Q: What does r2SCAN-D4/SMD//B3LYP-D4 give for the reaction of HF2⁻ with Ge(OGeH3)(GeH3)2-GeH3 in water breaking the Ge-Ge bond (cluster model of Ge under native GeOx) (3 additional explicit water molecules, 1 M etchant, direct pathway without adduct formation) (remark: this method missed its lab check; ωB97M-V's barriers for Ge and SiGe are far above those from measured etch rates)?
A: The overall free-energy barrier ΔG‡ (25 °C, largest climb from the reactants or any earlier minimum) is 119.2 kJ mol⁻¹ and the per-bond log10 TST rate (rate in s⁻¹) for 1 M etchant at T = 25 °C is -8.1.

Task: estimate the harmonic transition-state theory on r2SCAN+rVV10//rev-vdW-DF2 result for the reaction Co(iPr-dad)2* → Co(CH3CH(CH3)NCHCNCH(CH3)CH3)(iPr-dad)* + H* on Si-terminated CoSi2(111) precovered with 2.0 N(CH3)2 per nm² (1.49 nm² cell, iPr-dad: 1,4-diisopropyl-1,4-diazabutadiene) (remark: the same calculation in rev-vdW-DF2 missed its lab check on clean surfaces' barriers; the barrier may be too high, as the path starts above the reactants' lowest state; may be too fast, as any rise to the separated fragments isn't counted).
Answer: log10 kf(200 °C) in s⁻¹ 2.4, log10 kf(300 °C) in s⁻¹ 4.1 and log10 kf(400 °C) in s⁻¹ 5.3

Q: What does PW6B95-D3(BJ)//ωB97X-D3(BJ) give for the reactant complex of the gas-phase oxidative addition NbCp(CO)3 + H2O → NbHCp(OH)(CO)3 (singlet state) (remark: not checked against measurements)?
A: The ΔH_298 with respect to the isolated reactants is -76.0 kJ mol⁻¹.

Task: estimate the RPBE result for migration of Nb atoms through the bulk iridium lattice (remark: the same calculation in r2SCAN missed its lab check).
Answer: ΔE_sub of Nb relative to the most stable Nb state there 0.00 eV and energy of substitutional Nb paired with an Ir-site vacancy, relative to the lowest-energy Nb state there 1.47 eV

Task: estimate the DFT-HSE06 result for Mg on Ga's site next to Zn on Ga's site in wurtzite GaN (P63mc) (net spin 2 μB at charge 0 and 1 μB at charge -1) (remark: depends on the cell's size; such barriers missed their lab check, and real ones can be far lower).
Answer: Marcus barrier for valence-band hole capture by the -1 charge state 0.00 eV

Task: estimate the DFT-HSE06 result for C_O + H near the interface of amorphous SiO2 on amorphous InGaZnO4 (1.7 angstroms inside the InGaZnO4 (amorphous) from interface 1) (remark: one site in one model; one charge is only metastable; the passivant doesn't stay bonded at the defect; includes a wider rearrangement of the stack; this method missed its lab check).
Answer: ε(+3/+2) − E_VBM, a-InGaZnO4 3.22 eV

Q: What does LAK on r2SCAN geometries give for an O atom (bonded to 4 In; 3.54 Å from the defect) at an O vacancy holding two H (charge +2; as one H on metal and a hydroxyl; the missing O was bonded to 2 In and 1 Ga; nearest metals Ga at 1.8 Å, In at 2.0 Å, In at 2.3 Å, In at 3.2 Å and In at 3.5 Å) in amorphous In-Ga-Zn oxide (In:Ga:Zn = 10:1:1) (remark: such values missed their lab check; a learned potential made the glass)?
A: The C_Q(¹⁷O) is 2.29 MHz.

Task: estimate the PBEsol on HSE06 geometries result for the Zr_Al–Ca_Al complex in α-alumina (charge -1, spin 1/2, about C3 symmetry, nucleus: Zr with 6 O at 2.07 to 2.14 Å, part of the defect and with the most spin) (remark: hardly checked against measurements for such a metal; much of the isotropic part may be the PAW potential's error; the isotropic part is numerically unsure by about 3 MHz; the orbital term is left out, and may be large; the isotropic part lacks core polarization).
Answer: ⁹¹Zr isotropic hyperfine coupling constant 37.2 MHz

Task: estimate the rev-vdW-DF2//r2SCAN+rVV10 result for the reaction 1/2 I2(g) → I(surface) on initially bare TiN(100), after adsorbing 2.8 I per nm² (0.71 nm² cell) (remark: not checked against measurements).
Answer: coverage-averaged reaction energy, 0 → this coverage -1.68 eV and mean reaction energy between 1.4 nm⁻² and this coverage -1.55 eV

Task: estimate the RPBE//rev-vdW-DF2 result for SiH2I adsorbate on tetragonal MoSi2(112) (Si termination) precovered with (CH3)3CN at 2.4 nm⁻² (periodic surface cell of 1.65 square nanometres) (remark: the same calculation in rev-vdW-DF2 missed its lab check on clean surfaces).
Answer: formation energy w.r.t. SiH4(g) + HI(g) + H2(g) -0.07 eV

Q: What does DFT-r2SCAN give for Mg on Ga's site next to interstitial H in zinc-blende GaAs (F-43m) (charge 0, Cs symmetry, local vibrational mode: the 3rd highest of 5, shared by the defect's Mg and H) (remark: the cell may be too small)?
A: The fractional contribution of the defect's magnesium atom to the kinetic energy of the mode is 0.52, the fractional contribution of the defect's hydrogen atom to the kinetic energy of the mode is 0.34, the KE(As)/KE(mode) for As at 2.47 Å from defect Mg (higher ratio of 2 such atoms) is 0.06, the mode kinetic energy fraction on As at 2.47 Å from the defect Mg atom (lower value of 2 such neighbors) is 0.06 and the vibration angle of the defect's Mg atom from a ⟨110⟩ direction is 0 °.

Q: What does r2SCAN+rVV10 on r2SCAN geometries give for the recoil ejection of MoS from the surface of molybdenum (110) (clean starting surface, added sulfur coverage 4.8 nm⁻²) (MoS kicked as a unit along the outward surface normal, shared ligands included, bound by 10 Mo-Mo, 1 Mo-S and 2 S-Mo bonds, Mo 1.74 Å below the topmost atom, 0.84 nm² supercell, T = 0 K) (remark: the same calculation in r2SCAN missed its lab check on differences between elements' cohesive energies)?
A: The unrelaxed removal energy of neutral MoS (all atoms fixed) is 10.78 eV.